Computed values

At the r²SCAN level, an As dangling bond (backed by one As, one Ga and one In) with added OH near the interface of Al2O3 on As-terminated In0.5Ga0.5As(001) (1.3 Å into the In0.5Ga0.5As from interface 2, the lower As-terminated (001) face of In0.5Ga0.5As against Al2O3) (remark: one site in one model; the site was built around H, so may be tight; a lower structure may be missing; the passivant doesn't stay bonded at the defect; the defect moves or rebonds away from this site; its depth differs with its charge; not checked against measurements) shows a ΔE_pass vs. O2 and H2 molecules, Fermi level at the In0.5Ga0.5As midgap (exothermic < 0) of -2.98 eV and an energy of passivation by H2O with release of 1/2 H2 (exothermic if negative), Fermi level at mid-gap of In0.5Ga0.5As of -0.50 eV.